compound; symmetry; system; method; E − EWZ [meV atom⁻¹]
rock-salt cadmium sulphide; -; -; r2SCAN+rVV10; 43.09
GaN; P63/mmc; started as NiAs type; GFN1-xTB (tight binding); 429.7
AlN; Fm-3m; -; SCAN; 162.1
rock-salt indium(III) nitride; Fm-3m; -; LAK; 236.0